Task: estimate the HSE result for CdI2-type NiO₂.
Answer: theoretical band gap 2.48 eV